{"compound": "pristine Mo(110)", "system": "surface Mo atom (bonded to 10 Mo, and to Si of the adsorbate; 0.1 Å below the adsorbate-free surface's top heavy atom) beside the adsorbed product of the step SiCl4 → SiCl3* + Cl*, coverage 0.89 × 10¹⁴ cm⁻²", "method": "RPBE ΔSCF on r2SCAN+rVV10 geometries", "remark": "its lab check passed, but had no case like this; the product may have lower forms", "core-level Mo 3d5/2 binding energy (from the Fermi level, calibrated to one measured line) [eV]": 227.44, "core-level Mo 3d5/2 binding-energy shift (relative to the substrate's own line) [eV]": -0.46}